| Crystal | Functional | Remark | Shortest bond from adsorbate Al to surface Al [Å] | Shortest bond from adsorbate C to surface Al [Å] | Shortest bond from adsorbate Cl to surface Al [Å] | Longest C-C bond length within the adsorbate [Å] | Al-C bond length within the adsorbate [Å] | Al-Cl bond length within the adsorbate [Å] |
|---|---|---|---|---|---|---|---|---|
| AlCpCl adsorbed on Al-terminated NiAl(100) | rev-vdW-DF2 | an adsorbate's ring lies on the surface, and has nearly left its metal | 2.54 | 2.03 | 2.37 | 1.57 | 1.97 | 2.34 |